First-principles data

With HSE06 (on a learned potential's structures, which DFT didn't relax again where its forces were small, with any size correction from that potential's own relaxations, and in HSE06's lattice), we obtain for orthorhombic indium vanadate (ion: Ag, by: interstitial, directions: 1) a HSE06-calculated migration energy E_m of Ag_i along the easiest route of 2.099 eV.